DFT results

compound & space group & case & theory & result \\
\hline
MoV$_{2}$Ti & Fm$\bar{3}$m & - & r2SCAN & electronic density of states near the Fermi level (within about 0.2 eV) 1.721 states/eV per atom; average Fermi velocity 3.621 10⁵ m/s; VRH shear modulus G 35.94 GPa; modulus of elasticity (Hill average) 101.3 GPa; C$_{11}$ 263.4 GPa; C$_{12}$ 148.1 GPa \\
Hf3TiIr4 & Imm2 & -1% biaxial strain in the (100) plane & SCAN & electronic density of states near the Fermi level (within about 0.2 eV) 0.599 states/eV per atom \\